Computed values

At the optB86b-vdW level, Sn2Sb2PoTe4 (P-3m1, trigonal) shows a mean atomic volume of 32.8 Å3/atom.

According to r²SCAN, Ti2ReB6 (P-6m2, hexagonal) has a mean atomic volume of 9.2 Å3/atom.